First-principles data

compound & symmetry & system & method & remark & result \\
\hline
Na$_2$SrCaMg$_2$Si$_2$N$_6$ & C2, monoclinic & - & HSE06 & doubtful & hole mass (harmonic mean over directions) 1.463 m_e \\
Na$_2$SrSe$_2$ & P$\bar{3}$m1, trigonal & (11$\bar{2}$0) biaxial strain, ε = +2% & GLLB-SC & doubtful & hole mass (harmonic mean over directions) 0.855 m_e \\
Pb$_4$CdS$_2$Se$_3$ & R$\bar{3}$m, rhombohedral & in the Pb$_4$MgS$_2$Se$_3$ lattice & r2SCAN & - & hole mass (harmonic mean over directions) 0.221 m_e; shear modulus (Hill average) 26.03 GPa; Young's modulus (Hill average) 68.42 GPa; elastic constant C11 92.41 GPa; elastic constant C12 44.43 GPa \\
Ba$_3$HfSnO$_7$ & I4mm, tetragonal & - & mBJ & doubtful & hole mass (harmonic mean over directions) 1.886 m_e \\
C9H5N & P-1 & at 1.5 GPa & AK13 & doubtful & hole mass (harmonic mean over directions) 4.642 m_e \\
SrTaSbO$_6$ & P312, trigonal & - & PBEsol & doubtful & hole mass (harmonic mean over directions) 6.023 m_e \\
Ga$_2$ScB$_3$N$_6$ & P$\bar{6}$2m, hexagonal & - & r2SCAN+D3(BJ) & doubtful & hole mass (harmonic mean over directions) 1.020 m_e \\
C$_{31}$H$_{19}$N$_3$ & Cc, monoclinic & at a pressure of 1.5 GPa & LDA & - & hole mass (harmonic mean over directions) 2.695 m_e \\
Zn2HgTe3 & P1 & - & r2SCAN+rVV10 & - & hole mass (harmonic mean over directions) 0.341 m_e \\
C$_3$FN & P2$_1$/m, monoclinic & at a pressure of 3 GPa & HLE16 & doubtful & hole mass (harmonic mean over directions) 4.096 m_e \\
Pb$_3$Cd$_2$S$_5$ & C2/m, monoclinic & - & PBEsol & - & hole mass (harmonic mean over directions) 0.256 m_e \\
Ba2SrCdTe4 & P2/m & - & r2SCAN & - & hole mass (harmonic mean over directions) 0.379 m_e; shear modulus (Hill average) 14.62 GPa; Young's modulus (Hill average) 38.44 GPa; Poisson's ratio (Hill average) 0.315; longitudinal speed of sound in a polycrystal 3.186 km/s \\
CClN & Imm2, orthorhombic & - & rVV10 & - & hole mass (harmonic mean over directions) 1.452 m_e \\
K$_4$InBrCl$_4$ & Cm, monoclinic & (001) biaxial strain, ε = -1.2% & PBEsol & - & hole mass (harmonic mean over directions) 0.818 m_e; energy relative to the unstrained cell 1.369 meV/atom; mean in-plane stress, positive in tension -0.441 GPa \\
C$_6$H$_4$IN$_3$ & Fdd2, orthorhombic & - & TASK & - & hole mass (harmonic mean over directions) 1.955 m_e \\
La$_3$Au$_3$Sb$_2$AsH$_3$ & R3, rhombohedral & - & TASK & - & hole mass (harmonic mean over directions) 0.164 m_e \\
NaK$_5$P$_2$ & P3m1, trigonal & - & HSEsol & doubtful & hole mass (harmonic mean over directions) 1.591 m_e \\
Al$_2$TaNbO$_8$ & Cm, monoclinic & (100) biaxial strain, ε = -1% & r2SCAN & - & hole mass (harmonic mean over directions) 2.863 m_e; energy relative to the unstrained cell 2.866 meV/atom; mean in-plane stress, positive in tension -3.684 GPa \\
SnHfO4 & Cc & - & LDA+U & doubtful: it relaxed to a cell whose proportions differ from the given one's by over 8% & hole mass (harmonic mean over directions) 3.735 m_e \\
Ag$_2$HgSiS$_2$Te$_2$ & C2, monoclinic & - & r2SCAN & - & hole mass (harmonic mean over directions) 0.848 m_e \\
KTO & Pm$\bar{3}$m, cubic & - & r2SCAN & doubtful & hole mass (harmonic mean over directions) 1.476 m_e \\
ZrSnSe$_2$S$_2$ & P$\bar{4}$, tetragonal & at a pressure of 4.5 GPa & r2SCAN & doubtful & hole mass (harmonic mean over directions) 0.960 m_e \\
C$_{10}$H$_4$N$_2$S$_2$ & P2$_1$/c, monoclinic & +3% biaxial (010) strain at constant perpendicular cell length & r2SCAN+rVV10 & - & hole mass (harmonic mean over directions) 2.892 m_e \\
RbNaZnTe$_2$ & C2/c, monoclinic & - & PBEsol & - & hole mass (harmonic mean over directions) 0.732 m_e \\
Bi$_2$GaS$_4$Cl & C2/m, monoclinic & at a pressure of 1.5 GPa & PBEsol & doubtful: it relaxed to a cell whose proportions differ from the given one's by over 8% & hole mass (harmonic mean over directions) 0.791 m_e \\
TlMgBiI6 & P312 & - & r2SCAN & doubtful & hole mass (harmonic mean over directions) 2.849 m_e \\
Rb2CaF2I2 & I4/mmm & - & r2SCAN & - & hole mass (harmonic mean over directions) 1.062 m_e; shear modulus (Hill average) 13.72 GPa; Young's modulus (Hill average) 33.72 GPa; elastic constant C11 49.28 GPa; elastic constant C12 27.36 GPa \\
arsenic monoselenide & P2$_1$/c, monoclinic & at a pressure of 4 GPa & r2SCAN+D3(BJ) & - & hole mass (harmonic mean over directions) 0.585 m_e \\
C22H12S2 & P21 & at 4 GPa & rMS-RPBEl & - & hole mass (harmonic mean over directions) 1.879 m_e \\
Ca$_2$CdAsSb & Cmc2$_1$, orthorhombic & - & PBEsol & - & hole mass (harmonic mean over directions) 0.269 m_e \\
BiInOS$_2$ & P4/nmm, tetragonal & - & r2SCAN+D3(BJ) & - & hole mass (harmonic mean over directions) 0.827 m_e \\
W$_2$S$_3$Se & Cm, monoclinic & (100) biaxial strain, ε = +2.4% & r2SCAN+rVV10 & - & hole mass (harmonic mean over directions) 0.603 m_e \\